Computed values

## Fe2Ir3Zn (P4/mmm, No. 123), (1 1 0)-oriented surface, 7.6 Å thick layer
MVS results
remark: doubtful
E_vac − EF: 4.84 eV

## AuGeP2 (I-42d, No. 122), (1 1 0)-oriented surface, 3.9 Å thick layer
HSE06 results
E_vac − EF: 5.24 eV

## AlB2-type MgB2 (P6/mmm), (10-11) surface, 8.5 Å film
r2SCAN+rVV10 results
E_vac − EF: 3.54 eV

## ScZr4N5 (I4/m, No. 87), (1 1 0)-oriented surface, 5.1 Å thick layer
LDA results
remark: doubtful
E_vac − EF: 2.82 eV